First-principles data

At the LAK level, Al$_3$AuCo$_2$CuIn$_3$ (space group Pm) (remark: doubtful: it includes the strain energy of another functional's geometry) shows an energy of mixing from Co2Au2In3Al3 and Co2Cu2In3Al3 in the Pm structure of 21.78 meV/atom.